{"compound": "HfWSiGeO₈", "space_group": "Imm2, orthorhombic", "method": "PBEsol", "enthalpy of formation [eV/atom]": -2.44}
{"compound": "Pt7Ag", "space_group": "Fm-3m", "method": "PBEsol", "density of electronic states g(E) within roughly 0.2 eV on either side of the Fermi level [states/eV per atom]": 1.315, "Hill shear modulus [GPa]": 82.15, "Young's modulus E in the Hill approximation [GPa]": 223.4, "c11 [GPa]": 347.0, "c12 [GPa]": 225.3, "c44 [GPa]": 100.5}
{"compound": "Zr₂Si₃C₃Sn₂", "space_group": "R3m, rhombohedral", "method": "rev-vdW-DF2", "mean atomic volume [A^3/atom]": 16.4}
{"compound": "InGa₅N₆", "space_group": "Cm, monoclinic", "system": "under biaxial strain of -2% in the (001) plane", "method": "HSE06@PBE", "calculated band gap Eg [eV]": 2.31}
{"compound": "ordered Si₀.₅Ge₀.₅", "space_group": "P6̄m2, hexagonal", "system": "under uniaxial strain of -1% in the [112̄0] direction", "method": "PBEsol", "lowest optical phonon frequency at Γ (imaginary shown as negative) [1/cm]": 67.63}
{"compound": "LiAgFeTe2", "space_group": "C2/m", "system": "at 6 GPa", "method": "RPBE", "remark": "not the ground state", "density of electronic states g(E) within roughly 0.2 eV on either side of the Fermi level [states/eV per atom]": 0.755, "degree of spin polarisation around EF [%]": -60.07, "maximum spin magnetic moment on a single atom [μB]": 2.656}
{"compound": "ordered In₀.₂₅Ga₀.₂₅Al₀.₅N", "space_group": "P4̄2m, tetragonal", "system": "under biaxial strain of +0.5% in the (001) plane", "method": "PBE+D3", "calculated band gap Eg [eV]": 1.98}
{"compound": "PbGe₃", "space_group": "P4̄m2, tetragonal", "method": "LDA", "density of electronic states g(E) within roughly 0.2 eV on either side of the Fermi level [states/eV per atom]": 0.132, "Hill shear modulus [GPa]": 35.28, "Young's modulus E in the Hill approximation [GPa]": 87.69, "c11 [GPa]": 107.7, "c12 [GPa]": 24.51, "c13 [GPa]": 38.84}
{"compound": "Hf₃MoS₈", "space_group": "P3̄m1, trigonal", "method": "rVV10", "c33 [GPa]": 47.27, "c44 [GPa]": 12.18, "Poisson's ratio νH in the Hill approximation": 0.232}
{"compound": "In₃As₂Sb", "space_group": "P3m1, trigonal", "method": "PBEsol", "mean atomic volume [A^3/atom]": 30.3}
{"compound": "PbCdCl₄", "space_group": "P4/mmm, tetragonal", "method": "PBE", "lowest optical phonon frequency at Γ (imaginary shown as negative) [1/cm]": -81.58}
{"compound": "TaZrC", "space_group": "P3m1", "system": "on the lattice of TaVC", "method": "WC", "density of electronic states g(E) within roughly 0.2 eV on either side of the Fermi level [states/eV per atom]": 0.611, "Fermi velocity averaged over the Fermi surface [10⁵ m/s]": 3.992}